crystal	symmetry	system	theory	result
CaTlSbBr2Cl4	C2	+1.5% uniaxial strain along [001]	DFT-r2SCAN	lowest optical phonon frequency at Γ (imaginary shown as negative) 24.99 cm⁻¹; mean electronic dielectric constant ε∞ 3.495; isotropically averaged refractive index n(λ → ∞) 1.869
BeHg3S2Se2	Fmm2	-2% biaxial strain in the (001) plane	SevenNet-0+D3(BJ) (machine-learned potential)	lowest optical phonon frequency at Γ (imaginary shown as negative) 19.63 cm⁻¹
InB2P2Sb	P3m1, #156	-	HISS	lowest optical phonon frequency at Γ (imaginary shown as negative) 70.80 cm⁻¹
HgZnSe2	R3m, #160	-	DFT-r2SCAN	lowest optical phonon frequency at Γ (imaginary shown as negative) 17.32 cm⁻¹
OsIr7	Fm-3m, #225	-	DFT-HSE06	lowest optical phonon frequency at Γ (imaginary shown as negative) 113.2 cm⁻¹
tungsten thiotetrachloride	P-1, #2	P = 2 GPa	rVV10	lowest optical phonon frequency at Γ (imaginary shown as negative) 55.98 cm⁻¹
SrGaP	P4/nmm	on the lattice of SrSnP	DFT-r2SCAN	lowest optical phonon frequency at Γ (imaginary shown as negative) -62.61 cm⁻¹
Y2CoAl3	Cm, #8	-	DFT-PBEsol	lowest optical phonon frequency at Γ (imaginary shown as negative) 89.03 cm⁻¹; electron-phonon coupling parameter 0.658; electron mean free path at 300 K 2.290 nm
ScAuSe2	R3m	-	DFT-r2SCAN	lowest optical phonon frequency at Γ (imaginary shown as negative) -41.50 cm⁻¹
Sr2AgMg	Amm2, #38	-	SevenNet-l3i5 (machine-learned potential)	lowest optical phonon frequency at Γ (imaginary shown as negative) 54.24 cm⁻¹
LaHg3Al	I4mm, #107	+0.5% equibiaxial strain in (001)	DFT-HSE06	lowest optical phonon frequency at Γ (imaginary shown as negative) 35.83 cm⁻¹
GaAl4P2As3	Imm2, #44	-	DFT-PBEsol	lowest optical phonon frequency at Γ (imaginary shown as negative) 68.35 cm⁻¹
SnC5Si2	Amm2	-	DFT-r2SCAN	lowest optical phonon frequency at Γ (imaginary shown as negative) 88.87 cm⁻¹
SrCo2Ga2	I4/mmm	-	SevenNet-0 (machine-learned potential)	lowest optical phonon frequency at Γ (imaginary shown as negative) 66.25 cm⁻¹
MnCoPtNi	Pmmm	+1.5% biaxial strain in the (001) plane	DFT-PBEsol	lowest optical phonon frequency at Γ (imaginary shown as negative) 157.4 cm⁻¹
TaAl2	P6/mmm, #191	in the ZrAl2 lattice	SevenNet-l3i5 (machine-learned potential)	lowest optical phonon frequency at Γ (imaginary shown as negative) 66.95 cm⁻¹